In5AgLa (space group P4/mmm, No. 123) was studied in DFT-r2SCAN, where its density of states N(E) averaged over approximately EF ± 0.4 eV equals 0.423 states/eV per atom.
Within DFT-r2SCAN, Ti substituting for W in HfTaW2Si2 (space group Fmm2) (25% Ti) is found to have a density of states N(E) averaged over approximately EF ± 0.4 eV of 0.601 states/eV per atom.
Within DFT-PBEsol, FeMn3Nb4 (space group Pmmm, No. 47) is found to have a density of states N(E) averaged over approximately EF ± 0.4 eV of 0.718 states/eV per atom, a spin polarisation of the electronic states near the Fermi level of 22.58 % and a largest local magnetic moment (spin contribution) of 0.846 μB.
A substitutional As impurity at the Si site in Ni2HfSi2 (space group I4/mmm, No. 139) (1/18 substitution) was studied in BEEF-vdW, where its density of states N(E) averaged over approximately EF ± 0.4 eV equals 0.527 states/eV per atom.
TaCo3Al2 (space group P4/mmm) was studied in LAK, where its density of states N(E) averaged over approximately EF ± 0.4 eV equals 0.463 states/eV per atom.
A neutral Zn-on-Cu antisite in ZnCuScMg (space group F-43m, No. 216) (periodic cell with 32 atoms) was studied in SOGGA, where its density of states N(E) averaged over approximately EF ± 0.4 eV equals 0.480 states/eV per atom.
Within MS0, Cu4Pt5 (space group P1, No. 1) is found to have a density of states N(E) averaged over approximately EF ± 0.4 eV of 0.808 states/eV per atom.
Mo2WTi2Ta (space group P4/mmm, No. 123) was studied in DFT-HSE06, where its density of states N(E) averaged over approximately EF ± 0.4 eV equals 1.106 states/eV per atom and its energy relative to the composition-weighted average of TaW3Mo2 and TaTi3Mo2 in their P4/mmm forms equals 79.18 meV atom⁻¹.
Within r²SCAN+SOC, Al9Hf2Sc (space group P4/mmm, No. 123) is found to have a density of states N(E) averaged over approximately EF ± 0.4 eV of 0.353 states/eV per atom.
Within DFT-PBEsol, InMnV6 (space group Pm-3, No. 200) is found to have a density of states N(E) averaged over approximately EF ± 0.4 eV of 0.968 states/eV per atom.
Within DFT-HSE06, a neutral Ga-site vacancy (site 3 of 3) in Ga3BN2As2 (space group Cm, No. 8) (periodic cell with 32 atoms) is found to have a density of states N(E) averaged over approximately EF ± 0.4 eV of 0.084 states/eV per atom.
Ga substituting for Au in delta-AuSn (space group P63/mmc) (25% Ga) was studied in SCAN, where its density of states N(E) averaged over approximately EF ± 0.4 eV equals 0.369 states/eV per atom.
Within optPBE-vdW, a substitutional Bi impurity at the P site (site 3 of 5) in ordered NbAs0.125P0.875 (space group Amm2, No. 38) (1/14 substitution) is found to have a density of states N(E) averaged over approximately EF ± 0.4 eV of 0.329 states/eV per atom.
A neutral Zn-on-vanadium antisite in Zn6CuV (space group P4/mmm, No. 123) (periodic cell with 32 atoms) was studied in DFT-PBEsol, where its density of states N(E) averaged over approximately EF ± 0.4 eV equals 0.401 states/eV per atom, its spin polarisation of the electronic states near the Fermi level equals 10.10 %, its total spin magnetic moment of the cell equals 2.594 μB and its largest local magnetic moment (spin contribution) equals 1.089 μB.
Within DFT-PBEsol, SnPd5Mg6 (space group C2/m, No. 12) is found to have a density of states N(E) averaged over approximately EF ± 0.4 eV of 0.351 states/eV per atom.
Within DFT-HSE06, RhTi2 (space group I4/mmm, No. 139) is found to have a density of states N(E) averaged over approximately EF ± 0.4 eV of 0.358 states/eV per atom.